Computed values

When C₂H₆* on the Si-terminated hexagonal MoSi₂(101̄1) surface is calculated with rev-vdW-DF2 (remark: this method missed its lab check on binding energies), the Gibbs free energy change on adsorption (harmonic) at 200 °C and 10 Pa is 0.70 eV, the Gibbs free energy change on adsorption (harmonic) at 300 °C and 10 Pa is 0.88 eV and the Gibbs free energy change on adsorption (harmonic) at 400 °C and 10 Pa is 1.06 eV.
We ran rev-vdW-DF2 on CHNH adsorbed on the Mo(321) surface and found that its sum of net atomic Bader charges over the adsorbate is -1.03 e, its Δφ on adsorption at 1.11 nm² per adsorbate is -0.43 eV and its maximum harmonic vibrational wavenumber of the adsorbate is 3295 cm-1.
We ran r2SCAN+rVV10 on perovskite SrTiO3 with 1 Y for Ti and 1 interstitial H in 4 formula units (lowest arrangement found, stress-free, space group P1) (remark: not checked against measurements) and found that its maximum atomic displacement of O relative to its ideal position is 0.73 angstrom, its ⟨H–X⟩ bond length is 1.005 angstrom, its shortest H–ligand distance is 1.005 angstrom and its effective co-ordination number of hydrogen is 1.
When the gas-phase ion-pair formation e⁻ + WPhCl5 → WPhCl4⁺ + Cl⁻ + e⁻ is calculated with PBE0-D3(BJ)//ωB97X-D3(BJ) (remark: not checked against measurements), the 0 K thermochemical threshold energy is 6.11 eV.
We ran RPBE//rev-vdW-DF2 on the reaction AlH(CH3)2* → AlH(CH3)* + CH3* on Al-terminated θ-CuAl2(001) precovered with 2.2 acac per nm² (1.83 nm² cell, acac: acetylacetonate) (remark: the layer has a lower arrangement that the search missed; the surface itself rearranges; counts from the reactant's rearranged layer; the clean surface's cell may differ in width; the top lies below the separated reactants or products) and found that its ΔΔE_TS (covered − clean, each vs. gas phase) is 0.34 eV.
We ran B2GP-PLYP-D3(BJ)//ωB97X-D3(BJ) on the gas-phase dissociative ionization e⁻ + EtC≡CEt → CH3CH2CCCH2⁺ + CH3 + 2 e⁻ (parent molecule: 3-hexyne) (remark: this method's mean absolute error is over its lab check's limit) and found that its 0 K thermochemical threshold energy is 10.89 eV.
When the second intermediate in the aqueous cleavage of the Ge-Ge bond of Ge(GeH3)(OH)2-GeH3 (a cluster model of germanium) by water (helped by NH3) (3 further explicit waters, etchant at 1 mol/L, associative path; at this point: with the bond broken and a new group on the center) is calculated with ωB97M-V/SMD//B3LYP-D4, the intrinsic atomic orbital (IAO) charge on the Ge center is 1.34 e and the partial charge on the leaving germanium from intrinsic atomic orbital analysis is -0.39 e.
We ran ωB97M-V//r2SCAN+rVV10 on the reaction MoOF4 → MoOF3* + F* on a-HfO₂ with a surface OH coverage of 6.7 per nm² (1.19 nm² supercell) (remark: r2SCAN+rVV10 missed its lab check on barriers; a higher saddle may lie on the way; includes a rearrangement of the surface; one patch of a glass that a learned potential made; other bonds change too; the adsorbed molecule has a nearly broken bond) and found that its E_TS − E_IS, with the adsorbed state as initial state (IS) is 0.92 eV.
We ran transition-state theory on HSE06-D3(BJ)//r2SCAN+rVV10 on MoOF4 adsorbed on a-SiO₂ with a surface OH coverage of 4.1 per nm² (10 Pa gas pressure, 1.45 nm² cell) (remark: not checked against measurements; one patch of a glass that a learned potential made; the slab has a lower form) and found that its log10(equilibrium coverage) of the molecularly adsorbed species at 250 °C, as a fraction of sites and with reactions neglected is -4.6.
When AlH(CH₃)₂* → AlH(CH₃)* + CH₃* on Al/Rh-terminated RhAl(110) is calculated with RPBE//rev-vdW-DF2 (remark: only an estimate, as no saddle converged), the apparent activation energy relative to the gas-phase reactant is -1.31 eV.
When an O atom (bonded to 1 In, 1 Ga and 2 Zn; 2.67 Å from the defect) at an O vacancy holding one H (charge +1; as H on metal; the missing O was bonded to 2 In, 1 Ga and 1 Zn; nearest metals Ga at 2.0 Å, In at 2.0 Å, In at 2.5 Å, Zn at 2.8 Å and Zn at 3.5 Å) in low-density a-InGaZnO₄ (ρ = 4.75 g/cm³) is calculated with LAK on r2SCAN geometries (remark: such values missed their lab check; a learned potential made the glass; the sign means little, as η is near 1), the ¹⁷O quadrupolar coupling constant C_Q is -2.15 MHz.
We ran r2SCAN + a Boltzmann size-effect model on PdBi (P6₃/mmc, no. 194) ((101̄1) surface orientation, in-plane transport direction orthogonal to [1̄21̄0], no grain boundaries, purely diffuse surface scattering) (remark: not checked against measurements; its bulk resistivity comes from a calculation that missed its lab check) and found that its resistivity at 295 K for a film thickness of 5 nm is 22.4 micro-ohm cm, its resistivity at 295 K for a film thickness of 10 nm is 17.1 micro-ohm cm and its resistivity at 295 K for a film thickness of 20 nm is 14.4 micro-ohm cm.
We ran PBEsol on polar orthorhombic (space group No. 29) ZrO₂ co-substituted with Gd (3.12% of cation sites) and Ga (3.12% of cation sites) plus compensating O-site vacancies (1.56% of O sites) (zero stress, one Zr₃₀GdGaO₆₃ SQS supercell, best unconstrained minimum-energy path found for switching 32 f.u.) (remark: not checked against measurements; its saddle is one of uniform reversal) and found that its polarization switching barrier is 21.1 meV per formula unit.
We ran r2SCAN on polar orthorhombic (Pca21) HfO2 with uncompensated vacancies on 1.56% of the O sites ((001) film at +2% biaxial strain, Hf32O63 cell, uniform polarization reversal with oxygen crossing the cation planes, through Pbcm) (remark: the same calculation in r2SCAN+rVV10 missed its lab check; real films switch at far lower fields) and found that its forward intrinsic coercive field (maximum-slope estimate from the switching path) is 17.2 MV/cm and its intrinsic coercive field from the maximum slope of the switching path, backward is 17.3 MV/cm.
We ran harmonic transition-state theory on r2SCAN+rVV10//rev-vdW-DF2 on *Mo(NH₂)Cl₂ → *MoCl₂ + *NH₂ on β-Mo₂N(001) (Mo/N-terminated) (remark: the same calculation in rev-vdW-DF2 missed its lab check on barriers) and found that its log10 of the forward rate coefficient in s⁻¹ at 200 °C is 5.4, its log10 of the forward rate coefficient in s⁻¹ at 300 °C is 6.8, its log10 of the forward rate coefficient in s⁻¹ at 400 °C is 7.7 and its lg(k_rev/s⁻¹) at 300 °C, site-normalised, unit coverages is 8.5.
We ran DD-r2SCAN on substitutional O on the C site next to the Si vacancy in 4H-carborundum (hexagonal C site plus cubic (k) Si site, M(q = 0) = 2 μ_B, M(q = -1) = 1 μ_B) and found that its transition level ε(0/-) measured from the VBM is 2.13 eV and its transition level ε(0/-) measured down from the CBM is 1.37 eV.
We ran RPBE//rev-vdW-DF2 on AlCl overlayer on Ni(111) (surface cell area 0.85 nm²) (remark: not checked against measurements) and found that its adsorption energy per adsorbate averaged over the adlayer, 9.4 per square nanometre, negative if bound is -2.27 eV and its adsorption energy per adsorbate averaged over the adlayer, 10.6 per square nanometre, negative if bound is -2.06 eV.
We ran B2GP-PLYP-D3(BJ)//ωB97X-D3(BJ) on the gas-phase dissociative ionization e⁻ + RhCp(CO)(NCMe) → RhCp(NCMe)⁺ + CO + 2 e⁻ (NCMe: acetonitrile) (remark: not checked against measurements) and found that its 0 K thermochemical threshold energy is 8.04 eV.
We ran r2SCAN+rVV10 on iPrOH adsorbed on fluorinated β-Ga2O3(010), with 2.9 terminal F and 8.7 bridging F per nm² (molecular adsorption, coverage 0.73 nm⁻²) (remark: the surface is metastable, as it has a lower form; a bond of the surface opens) and found that its shortest interfacial O-Ga bond, adsorbate O to substrate Ga is 1.89 angstrom, its closest H···F hydrogen-bonding contact, adsorbate O-H as donor is 1.45 angstrom, its largest Δd(O-H) on adsorption is 0.062 angstrom, its largest Δd(C-O) on adsorption is 0.058 angstrom and its largest Δd(C-H) on adsorption is -0.011 angstrom.
When the reaction SiHCl(g) + H* → SiH2Cl* (insertion in a surface bond) at a surface Si atom on H-terminated Si(111) (1.15 nm² supercell) is calculated with transition-state theory on r2SCAN+rVV10 (remark: not checked against measurements), the log10 of the gas-surface reaction rate per available site (s⁻¹) at a reactant partial pressure of 1 Torr and 1000 °C is 4.5.
We ran PBE0-D3(BJ)/SMD//B3LYP-D4 with no outer waters and a literature proton hydration energy on the aqueous equilibrium [Ta(C2O4)(OH)3(H2O)] ⇌ [Ta(C2O4)(OH)4]⁻ + H⁺ (ligand, in any protonation state: oxalate) (remark: the same calculation in ωB97M-V/SMD missed its lab check; the method's mean absolute error on like measurements is 4.1 log units) and found that its pKa (25 °C) is 2.1.
When substitutional F on the O site in tetragonal lead titanium oxide (P4mm, no. 99) (Wyckoff 1b, 1 × Ti at ⟨d⟩ = 1.76 Å, all Δμ = 0 relative to the elements) is calculated with r2SCAN with HSE06 band edges (remark: not checked against measurements), the midgap formation energy is -1.06 eV and the equilibrium charge state for a mid-gap Fermi level is 1 e.
When CH₄ adsorbed on the clean β-Si₃N₄(0001) surface (molecular adsorption, coverage 0.67 nm⁻²) is calculated with r2SCAN+rVV10 (remark: the surface is metastable, as it has a lower form; at best metastable, as a reacted form is lower in r2SCAN+rVV10), the adsorbate charge state from Bader charge analysis (net charge, electron gain negative) is 0.03 e and the change in vacuum level on adsorption is -0.43 eV.
When the gas-phase dissociative electron attachment e⁻ + Ir(iPr-amd)(CO)2 → Ir(CO)2 + iPr-amd⁻ (iPr-amd: N,N'-diisopropylacetamidinato) is calculated with ωB97M-V//ωB97X-D3(BJ) (remark: not checked against measurements), the 0 K thermochemical threshold energy is 2.46 eV.
When the reaction O-H* + Si2H6 → O-SiH3* + SiH4 (first ligand exchange) on hydroxylated α-Al2O3(0001), with 15.3 bridging OH per nm² (1.37 nm² cell) is calculated with HSE06-D3(BJ)//r2SCAN+rVV10 (remark: r2SCAN+rVV10 missed its lab check on barriers; a lower path may exist), the surface reaction barrier from the adsorbed reactant, E_act is 1.42 eV, the ΔE_TS with reactants at infinite separation as reference is 0.91 eV, the reverse activation energy from the adsorbed products is 0.67 eV and the overall reaction barrier, maximum energy rise from any state to a subsequent state, including product desorption is 1.42 eV.
When one NH3 molecule in a-SiCN:H with 39 at.% H (modeled as Si₃₆N₂₂C₂₈H₅₄) (TS, bottleneck of a single cell, ring of 13 Si + 10 C + 3 N, center 1.84 Å from nearest unperturbed host atom, min. contact H–H 2.01 Å) is calculated with r2SCAN+rVV10 (remark: the glass is a bond-switching model), the total Bader charge of the molecule is 0.02 e, the max. bond length (molecule) is 1.021 angstrom, the largest single-atom displacement of the glass network is 1.05 angstrom and the strain energy of the glass network is 0.32 eV.
We ran transition-state theory on r2SCAN+rVV10 (no better than guessing on published processes) on the initial uptake of MoCl5 after the inhibitor butylphosphonic acid (100 Pa; a layer with a one-molecule gap in each cell wherever it stays) on Cu(111) (clean) vs. a-SiO₂ (4.1 OH nm⁻²) (precursor supplied at 10 Pa) (remark: this method missed its lab check on sticking probabilities; first steps on ideal surfaces, not a film's selectivity; one patch of a glass that a learned potential made; the limits are for a further step that takes 1 s or no time; the slab has a lower form; this approach missed its lab check on selectivity; uptake on Cu(111) is rough) and found that its lower bound on the base-10 logarithm of the uptake rate on Cu(111) relative to SiO₂ at 400 °C is -3.8, its lower bound on the base-10 logarithm of the uptake rate on Cu(111) relative to SiO₂ at 550 °C is -6.0, its upper limit of the log10 uptake-rate ratio Cu(111)/SiO₂ at 400 °C is -2.8 and its upper limit of the log10 uptake-rate ratio Cu(111)/SiO₂ at 550 °C is -2.8.
When an O atom (of a hydroxyl; neighbours Ga at 1.84 Å (which has 4 O), In at 2.17 Å (6 O); H at 0.997 Å; 1.0 Å from the defect) at interstitial H (charge +1; as a hydroxyl; nearest metals Zn at 2.4 Å, Ga at 2.4 Å, In at 2.7 Å, Zn at 3.1 Å and In at 3.1 Å) in amorphous 1:3:2 indium-gallium-zinc oxide (1 eV smearing, energy calibration from the experimental ZnO peak position) is calculated with LAK with a full core hole on r2SCAN geometries (remark: such values missed their lab check; a learned potential made the glass), the O K-edge onset energy (σ = 0.25 Mb) is 533.10 eV, the normalized first moment of the O K-edge XAS spectrum over 528–548 eV is 539.82 eV, the photon energy of the 1st of 3 absorption maxima at the oxygen K edge is 535.3 eV, the energy of the 2nd of 3 peaks in the O K-edge XANES is 539.8 eV and the position of the 3rd of 3 oxygen K-edge X-ray absorption peaks is 544.6 eV.
We ran transition-state theory with Eckart tunneling on ωB97M-V//ωB97X-D3(BJ) on the gas-phase reaction CH3CH2OH + Si(OH)(OSiH3)3 → H2O + Si(OSiH3)3(OCH2CH3) (second reactant: a molecular model of a lone silanol; surface modeled: silica) (remark: not checked against measurements) and found that its log10 of the bimolecular rate constant in cm³/(molecule·s) at 100 °C (high-pressure limit) is -27.5, its log10 of the bimolecular rate constant in cm³/(molecule·s) at 200 °C (high-pressure limit) is -25.3, its log10 of the bimolecular rate constant in cm³/(molecule·s) at 300 °C (high-pressure limit) is -23.8 and its log10 of the bimolecular rate constant in cm³/(molecule·s) at 400 °C (high-pressure limit) is -22.7.
We ran transition-state theory on r2SCAN+rVV10 on the reaction Mo(PhEt)2 → Mo(PhEt)* + PhEt* (Mo(PhEt)2 = bis(ethylbenzene)molybdenum) at a full inhibitor layer of bis(dimethylamino)dimethylsilane (bound by SiMe2(NMe2)2 → SiC4H12N* + C2H6N*; 1.1 per nm²), less one molecule per cell, on pristine (100) surface of TiN (10 Pa gas pressure, 1.78 nm² cell) (remark: not checked against measurements; a structure isn't fully relaxed; from a constrained structure, not a true saddle; with estimated vibrations) and found that its log10 of the reaction probability at 250 °C is 0.0.
We ran LDA on wurtzite AlN with Sc on 25% of the cation sites (stress-free, one quasi-random Al36Sc12N48 cell, lowest unconstrained path found for polarization reversal in 48 formula units) (remark: not checked against measurements) and found that its polarization switching barrier is 73.4 meV per formula unit.
When a free-standing (001) film of 6 cation layers cut from polar orthorhombic (Pca21) ZrO2 (polar axis c, with 2 × (O replaced by 2 F) on each face per 27 Å² cell, faces named by its polarization as cut) is calculated with one-shot HSE06 on r2SCAN+rVV10 orbitals and geometries (remark: not checked against measurements), the ΔE_bulk of the parent phase relative to the m-phase (P21/c) is 62.4 meV per cation.